DFT results

optB86b-vdW gives BrF<sub>2</sub>IPb<sub>2</sub> in P4mm, no. 99 a calculated energy gap of 2.12 eV.